First-principles data

Formula, Case, Functional, Remark, Result
amorphous InGaZnO_x (In/Ga/Zn molar ratio 4/2/3), "O atom (bonded to 1 In, 1 Ga and 1 Zn; 3.94 Å from the defect) at interstitial H (charge +1; as a hydroxyl; nearest metals Zn at 2.3 Å, Zn at 2.4 Å, In at 2.7 Å, In at 2.8 Å and Ga at 2.9 Å)", r2SCAN, such values missed their lab check; a learned potential made the glass; the structure isn't a minimum in HSE06; includes a lasting rearrangement of the glass, ¹⁷O C_Q 4.40 MHz; EFG tensor asymmetry 0.62
amorphous InGaZnO_x (In/Ga/Zn molar ratio 3/1/2), "O atom (bonded to 3 In and 1 Zn; 3.20 Å from the defect) at interstitial H (charge -1; as a hydroxyl; nearest metals In at 2.6 Å, In at 2.7 Å, In at 3.0 Å, In at 3.0 Å and In at 3.1 Å)", HSE06 on r2SCAN geometries, "such values missed their lab check; a learned potential made the glass; the structure isn't a minimum in HSE06; it may ionize in a larger cell; metals trap two of the electrons, and in HSE06 such forms are almost never as stable as charge +1; includes a lasting rearrangement of the glass", ¹⁷O C_Q 2.55 MHz
reduced-density amorphous InGaZnO4 (ρ = 4.75 g cm⁻³), "O atom (bonded to 2 In and 1 Zn at 1.91 to 2.19 Å), defect-free, quenched sample 6", HSE06 on r2SCAN geometries, such values missed their lab check; a learned potential made the glass, ¹⁷O C_Q 4.42 MHz
amorphous In-Ga mixed oxide with a molar In-to-Ga ratio of 1:5, "O atom (bonded to 3 Ga; 3.63 Å from the defect) at interstitial H (charge +1; as a hydroxyl; nearest metals Ga at 2.5 Å, Ga at 2.5 Å, Ga at 2.7 Å, Ga at 2.8 Å and Ga at 3.1 Å)", LAK on r2SCAN geometries, such values missed their lab check; a learned potential made the glass, ¹⁷O C_Q 5.50 MHz
amorphous InGaZnO_x (In/Ga/Zn molar ratio 1/1/4), "O atom (bonded to 1 In, 1 Ga and 1 Zn; 2.95 Å from the defect) at interstitial H (charge -1; as H on metal; nearest metals In at 1.8 Å, In at 2.0 Å, Zn at 3.0 Å, Zn at 3.0 Å and Zn at 3.2 Å)", HSE06 on r2SCAN geometries, such values missed their lab check; a learned potential made the glass; usually not the lowest form at this charge; includes a lasting rearrangement of the glass, ¹⁷O C_Q 5.31 MHz
amorphous In-Ga-Zn oxide (In:Ga:Zn = 5:1:6), "O atom (bonded to 2 In and 2 Zn; 2.78 Å from the defect) at an O vacancy (charge 0; the missing O was bonded to 4 In; nearest metals In at 1.5 Å, In at 2.1 Å, In at 2.2 Å, In at 2.6 Å and Zn at 3.7 Å)", LAK on r2SCAN geometries, such values missed their lab check; a learned potential made the glass, ¹⁷O C_Q 1.97 MHz
amorphous InGaZnO_x (In/Ga/Zn molar ratio 2/1/1), "O atom (bonded to 1 In, 1 Ga and 2 Zn; 2.67 Å from the defect) at an O vacancy (charge +2; the missing O was bonded to 2 In and 1 Ga; nearest metals In at 2.2 Å, Ga at 2.7 Å, Zn at 2.7 Å, In at 2.7 Å and Zn at 3.0 Å)", HSE06 on r2SCAN geometries, such values missed their lab check; a learned potential made the glass, ¹⁷O C_Q -1.78 MHz
amorphous InGaZnO_x (In/Ga/Zn molar ratio 2/2/1), "O atom (bonded to 3 In and 1 Ga; 2.87 Å from the defect) at interstitial H (charge -1; as a hydroxyl; nearest metals Ga at 2.3 Å, In at 2.7 Å, Ga at 2.9 Å, In at 2.9 Å and Ga at 2.9 Å)", LAK on r2SCAN geometries, "such values missed their lab check; a learned potential made the glass; metals trap two of the electrons, and in HSE06 such forms are almost never as stable as charge +1", ¹⁷O C_Q 2.25 MHz
amorphous In-Zn mixed oxide with a molar In-to-Zn ratio of 1:1, "O atom (bonded to 3 In and 1 Zn at 2.00 to 2.23 Å), defect-free, quenched sample 1", r2SCAN, such values missed their lab check; a learned potential made the glass, ¹⁷O C_Q -1.87 MHz; EFG tensor asymmetry 0.63
amorphous In-Zn mixed oxide with a molar In-to-Zn ratio of 1:3, "O atom (bonded to 4 Zn at 1.98 to 2.01 Å), defect-free, quenched sample 2", LAK on r2SCAN geometries, such values missed their lab check; a learned potential made the glass, ¹⁷O C_Q 1.79 MHz
amorphous In-Ga mixed oxide with a molar In-to-Ga ratio of 3:1, "O atom (bonded to 2 In and 1 Ga; 3.10 Å from the defect) at an O vacancy holding one H (charge +1; as H on metal; the missing O was bonded to 1 In and 2 Ga; nearest metals Ga at 1.7 Å, In at 2.2 Å, Ga at 2.4 Å, Ga at 2.7 Å and Ga at 3.5 Å)", LAK on r2SCAN geometries, such values missed their lab check; a learned potential made the glass, ¹⁷O C_Q -4.42 MHz
amorphous Ga-Zn mixed oxide with a molar Ga-to-Zn ratio of 5:1, "O atom (bonded to 3 Ga; 1.78 Å from the defect) at interstitial H (charge +1; as a hydroxyl; nearest metals Ga at 2.4 Å, Ga at 2.6 Å, Ga at 2.6 Å, Ga at 2.8 Å and Ga at 3.4 Å)", r2SCAN, such values missed their lab check; a learned potential made the glass; includes a lasting rearrangement of the glass, ¹⁷O C_Q -3.82 MHz; EFG tensor asymmetry 0.77
amorphous InGaZnO_x (In/Ga/Zn molar ratio 1/3/2), "O atom (bonded to 1 In and 2 Ga; 3.04 Å from the defect) at an O vacancy holding one H (charge +1; as H on metal; the missing O was bonded to 3 Ga and 1 Zn; nearest metals Ga at 1.8 Å, Ga at 2.2 Å, Ga at 2.3 Å, Zn at 2.3 Å and Ga at 2.9 Å)", r2SCAN, such values missed their lab check; a learned potential made the glass, ¹⁷O C_Q 4.14 MHz; EFG tensor asymmetry 0.40
amorphous InGaZnO_x (In/Ga/Zn molar ratio 5/1/3), "O atom (bonded to 1 Ga and 2 Zn; 3.26 Å from the defect) at an O vacancy holding one H (charge +1; as H on metal; the missing O was bonded to 2 In and 2 Zn; nearest metals Zn at 1.7 Å, In at 2.5 Å, In at 2.7 Å, Zn at 2.8 Å and Ga at 3.1 Å)", r2SCAN, such values missed their lab check; a learned potential made the glass; includes a lasting rearrangement of the glass, ¹⁷O C_Q 4.76 MHz; EFG tensor asymmetry 0.69
non-crystalline In2O3, "O atom (bonded to 3 In; 3.52 Å from the defect) at an O vacancy (charge 0; the missing O was bonded to 4 In; nearest metals In at 1.6 Å, In at 1.8 Å, In at 2.4 Å, In at 2.5 Å and In at 3.7 Å)", r2SCAN, such values missed their lab check; a learned potential made the glass, ¹⁷O C_Q 4.22 MHz; EFG tensor asymmetry 0.55
amorphous Ga-Zn mixed oxide with a molar Ga-to-Zn ratio of 2:1, "O atom (bonded to 2 Ga and 1 Zn; 3.92 Å from the defect) at interstitial H (charge +1; as a hydroxyl; nearest metals Ga at 2.4 Å, Zn at 2.5 Å, Ga at 2.7 Å, Ga at 2.8 Å and Zn at 2.8 Å)", HSE06 on r2SCAN geometries, such values missed their lab check; a learned potential made the glass, ¹⁷O C_Q 3.88 MHz